gallium arsenide (GaAs) (space group P3̄m1), neutral Ga vacancy, 36-site supercell; PBE; density of states N(E) averaged over approximately EF ± 0.4 eV 0.516 states/eV per atom
CrN (space group I4/mmm); PBEsol (remark: doubtful); density of states N(E) averaged over approximately EF ± 0.4 eV 0.632 states/eV per atom
intermetallic YAg₄In (space group F4̄3m), neutral In vacancy, 24-site supercell; PBE (remark: doubtful); density of states N(E) averaged over approximately EF ± 0.4 eV 0.384 states/eV per atom
cubic V₄GaS₈; PBE (remark: doubtful); density of states N(E) averaged over approximately EF ± 0.4 eV 0.400 states/eV per atom